{"formula": "Sc2Si4O11", "sg": "P-1", "case": "+1.6% uniaxial strain along [100]", "xc": "DSH", "theoretical VBM–CBM gap [eV]": 8.4}
{"formula": "Hf4CN2", "sg": "P1", "case": "P1 ordered phase, 75% dissimilar pairs", "xc": "HISS", "theoretical VBM–CBM gap [eV]": 0.0}
{"formula": "ordered Mg0.2Cd0.8S0.2Te0.8", "sg": "I-4m2", "case": "with the lattice vectors of MgHg4STe4", "xc": "PBEsol", "theoretical VBM–CBM gap [eV]": 0.8}
{"formula": "ordered SnSe1.5Te0.5", "sg": "P3m1", "xc": "LAK", "theoretical VBM–CBM gap [eV]": 0.0}
{"formula": "Hf3Zr3GeSi2", "sg": "P-62m", "case": "under biaxial strain of +1.5% in the (11-20) plane", "xc": "LDA", "theoretical VBM–CBM gap [eV]": 0.0}
{"formula": "18R-ZnS", "sg": "R3m", "xc": "r2SCAN", "theoretical VBM–CBM gap [eV]": 2.7, "experiment": "ZnS (phase not stated): band gap 3.54 eV (298 K)"}
{"formula": "CuGeOS", "sg": "P4/nmm", "xc": "r2SCAN", "theoretical VBM–CBM gap [eV]": 0.0}
{"formula": "Cd2ScPd3", "sg": "P4/mmm", "case": "with the lattice vectors of Mg2ScPd3", "xc": "LDA (VWN)", "theoretical VBM–CBM gap [eV]": 0.0}
{"formula": "BaSrH2Br4", "sg": "P1", "case": "P1 order with 50% unlike pairs", "xc": "PBE0", "theoretical VBM–CBM gap [eV]": 6.4}
{"formula": "Sb7O5F11", "sg": "C2", "case": "at 7.5 gigapascals", "xc": "HSE06", "theoretical VBM–CBM gap [eV]": 4.9}
{"formula": "W2N3I3", "sg": "Pm", "xc": "r2SCAN+rVV10", "theoretical VBM–CBM gap [eV]": 0.0}
{"formula": "Ga2AlSbSe3", "sg": "Cm", "xc": "HSE06", "theoretical VBM–CBM gap [eV]": 0.8}
{"formula": "Rb2AgCl", "sg": "Cmcm", "case": "with the lattice vectors of Cs2AgCl", "xc": "HSE06", "theoretical VBM–CBM gap [eV]": 0.0}
{"formula": "C8H10N2", "sg": "P21/c", "case": "at 2 gigapascals", "xc": "evGW@r2SCAN", "theoretical VBM–CBM gap [eV]": 10.1}
{"formula": "Ir3Si", "sg": "I4/mcm", "xc": "LAK", "theoretical VBM–CBM gap [eV]": 0.0}
{"formula": "K2Ba2SbBi", "sg": "P4mm", "xc": "CAM-B3LYP", "theoretical VBM–CBM gap [eV]": 3.4}
{"formula": "Rb2PdF3Cl", "sg": "Amm2", "xc": "DD-r2SCANH", "theoretical VBM–CBM gap [eV]": 6.2}
{"formula": "CsLaCdTe3", "sg": "Cmcm", "case": "-0.75% strain applied along the [100] axis", "xc": "B3LYP", "theoretical VBM–CBM gap [eV]": 2.8}
{"formula": "Cu2HgGeSe2Te2", "sg": "Amm2", "xc": "HSE06", "theoretical VBM–CBM gap [eV]": 0.2}
{"formula": "TiNi3Ge2", "sg": "P63/mmc", "xc": "TPSS", "theoretical VBM–CBM gap [eV]": 0.0}
{"formula": "Cd5NiO6", "sg": "P31m", "xc": "PBEsol", "theoretical VBM–CBM gap [eV]": 0.0}
{"formula": "Co4Ni", "sg": "Immm", "case": "-0.8% biaxial strain in the (100) plane", "xc": "BEEF-vdW", "theoretical VBM–CBM gap [eV]": 0.0}
{"formula": "LiScTe2", "sg": "P-3m1", "xc": "HSE06", "theoretical VBM–CBM gap [eV]": 1.2}
{"formula": "Ca2Au2Ga3Al", "sg": "Cm", "case": "+2.4% uniaxial strain along [100]", "xc": "PBEsol", "theoretical VBM–CBM gap [eV]": 0.0}